Fe3CoAl6 in P4/mmm, tetragonal was studied in r2SCAN meta-GGA (remark: the magnetic order is undecided), where its net magnetic moment equals 0.1 μB per atom. Within r2SCAN+rVV10, Rh2ZrS5 in Cmcm, orthorhombic is found to have a volume of 17 Å³ per atom.